Mn-Co-Pt compound MnCo2Pt5 (#42) by r²SCAN -> D(E) averaged from about 0.4 eV below to about 0.4 eV above E_F 0.709 states/eV per atom, DOS spin polarization near E_F -35.58 %, largest local magnetic moment (spin contribution) 3.977 μB
1T-vanadium disulfide, vanadium-site Ag (Ag_V), on 1 of 9 sublattice sites by BEEF-vdW -> D(E) averaged from about 0.4 eV below to about 0.4 eV above E_F 0.651 states/eV per atom, DOS spin polarization near E_F 29.02 %, total spin moment m_s of the cell 6.042 μB, largest local magnetic moment (spin contribution) 0.965 μB
Mn2FePt4Ni4 (Immm) by r²SCAN -> D(E) averaged from about 0.4 eV below to about 0.4 eV above E_F 0.735 states/eV per atom, DOS spin polarization near E_F -42.56 %, largest local magnetic moment (spin contribution) 3.845 μB, energy of mixing ΔE_mix (reference states: Fe3Pt4Ni4 and Mn3Pt4Ni4, both in space group Immm) 2.554 meV per atom
2H-niobium disulphide (#194), Nb-site Ce (CeNb), with 25% cerium by LDA -> D(E) averaged from about 0.4 eV below to about 0.4 eV above E_F 0.681 states/eV per atom
Mo-Sn compound MoSn2 (#140), Sn-site Ge (GeSn), on 1 of 16 sublattice sites by AM05 -> D(E) averaged from about 0.4 eV below to about 0.4 eV above E_F 0.501 states/eV per atom
Au-Ag-Sn compound AuAgSn4 (#12) by PBEsol -> D(E) averaged from about 0.4 eV below to about 0.4 eV above E_F 0.436 states/eV per atom
Ca-La-Rh-Sn compound CaLa3Rh4Sn8 (#8) by r²SCAN -> D(E) averaged from about 0.4 eV below to about 0.4 eV above E_F 0.401 states/eV per atom, energy of mixing ΔE_mix (reference states: CaRhSn2 and LaRhSn2, both in space group Cmcm) 0.486 meV per atom
Ru2NiCu (P4/mmm), neutral Cu-on-Ru antisite, 36-atom cell by PBEsol -> D(E) averaged from about 0.4 eV below to about 0.4 eV above E_F 1.218 states/eV per atom
fluorite-type cobalt disilicide (#225), Si-site Be (BeSi), on 1 of 32 sublattice sites by vdW-DF3-opt1 -> D(E) averaged from about 0.4 eV below to about 0.4 eV above E_F 0.420 states/eV per atom
Zr2PdNi3Al2 (P3m1) by optPBE-vdW -> D(E) averaged from about 0.4 eV below to about 0.4 eV above E_F 0.645 states/eV per atom
La2Ni4GeSb3 (P-4m2), As substituting for Sb (4-fold site), 1 in 12 by r2SCAN+rVV10 -> D(E) averaged from about 0.4 eV below to about 0.4 eV above E_F 0.508 states/eV per atom
Ta4Ir5 (I4/mmm), Pd substituting for Ir (next to 6 Ir and 6 Ta), 1 in 15 by HSE06 -> D(E) averaged from about 0.4 eV below to about 0.4 eV above E_F 0.509 states/eV per atom
Sr-Mg-Pd-Hg compound SrMgPd2Hg (#22) by MS2 -> D(E) averaged from about 0.4 eV below to about 0.4 eV above E_F 0.362 states/eV per atom
Nb-Pt-Al compound Nb6PtAl (#200), Al-site Ga (GaAl), on 1 of 4 sublattice sites by HSEsol -> D(E) averaged from about 0.4 eV below to about 0.4 eV above E_F 0.969 states/eV per atom
V7Ge (vanadium germanide) (#200) by r²SCAN -> D(E) averaged from about 0.4 eV below to about 0.4 eV above E_F 0.978 states/eV per atom
Zr-Pd-Zn compound Zr2Pd9Zn (#123), Zr-site Ta (TaZr), on 1 of 4 sublattice sites by HSE06 -> D(E) averaged from about 0.4 eV below to about 0.4 eV above E_F 0.224 states/eV per atom